First-principles data

β-Si₃N₄(0001) (6.0 NH₂/nm², 6.0 NH/nm²), N atom (in CH5AlN; bonded to 2 H and Al; accepting 3 H bonds from N) of the adsorbed product of the step N-AlMe2* + NH3 → N-AlMe(NH2)* + CH4 (earlier: AlMe3 monomer binds at N-H and loses Me as CH4), at a coverage of 0.67/nm² by r²SCAN ΔSCF on r²SCAN+rVV10 geometries (remark: not checked against measurements; the product may have lower forms) => EB(N 1s) − EB(N 1s of N bonded to 3 H in gas-phase NH₃) -3.79 eV, initial-state component of the N 1s binding energy shift with respect to N coordinated by 3 H atoms in gaseous NH₃ -1.41 eV, N 1s final-state shift (screening part only) vs. N bonded to 3 H in NH₃(g) -2.38 eV